Ru in P63/mmc, randomly placed Co atoms on Ru sites, 12.0 per 100 host sites, ferromagnetic initial configuration | PBEsol | ρ: 12.4 g/cc | volumetric strain with respect to the ideal crystal with an equal number of sites (error bar of at least 0.5 percentage points): -2.7 %
solid Cr(C4H6)(CO)4 (C4H6 has SMILES C=CC=C), 2 formula units per primitive cell of the P-1 molecular crystal | rev-vdW-DF2 | ρ: 1.678 g/cc | lowest zone-center optical phonon frequency: 41 cm-1
tetragonal (P42/nmc) Hf0.25Zr0.75O2 with Si on 6.25% of the cation sites, stress-free, one quasi-random Zr23Hf7Si2O64 cell | r2SCAN+rVV10 (remark: the tetragonal cell is distorted, and is tetragonal only on average) | mass density: 6.900 g/cc | effective IR-active phonon frequency: 208 cm-1
Mo in Im-3m, randomly placed In atoms on Mo sites, 12.0 per 100 lattice sites | PBEsol | ρ: 10.4 g/cc | volumetric strain with respect to the ideal crystal with an equal number of sites (error bar of at least 0.5 percentage points): 3.4 %
polar orthorhombic Hf0.25Zr0.75O2 (space group 29) with cation-site La at 12.5% and compensating O vacancies on 3.12% of the O sublattice, zero stress, one Zr21Hf7La4O62 special quasirandom structure (SQS) | r2SCAN+rVV10 (remark: the polar phase is strongly distorted) | mass density: 6.982 g/cc | effective IR-active phonon frequency: 265 cm-1
polar orthorhombic ZrO2 (space group Pca2_1) with 6.25% of the cations replaced by Mg and 6.25% by W, zero stress, one Zr28Mg2W2O64 special quasirandom structure (SQS) | r2SCAN+rVV10 | mass density: 6.177 g/cc | effective IR-active phonon frequency: 299 cm-1
monoclinic (P21/c) Hf0.5Zr0.5O2 with Ba on 6.25% of the cation sites and compensating vacancies on 3.12% of the O sites, clamped to the polar phase's (001) plane at 0% biaxial strain, in its own lowest orientation, one quasi-random Hf15Zr15Ba2O62 cell | r2SCAN+rVV10 | mass density: 7.906 g/cc | effective IR-active phonon frequency: 333 cm-1
amorphous La2Si2O7, over 5 cells of 110 atoms | r2SCAN+rVV10 (remark: a learned potential made the glass) | density: 4.71 g/cm³